r²SCAN run on wurtzite CdS (P63mc), -1% uniaxial strain along [0001] finished: lowest optical phonon at the zone centre (negative if imaginary) = 42.07 cm⁻¹, mean electronic relative permittivity = 5.397, long-wavelength refractive index (mean over directions) = 2.323 [experimental value: unstrained CdS (P63mc): electronic permittivity 5.26; unstrained CdS (wurtzite, P63mc): refractive index 2.506 (at 589 nm, 293 K)]
HSE run on Sr2AsBr (R-3m) finished: calculated smallest direct gap = 2.067 eV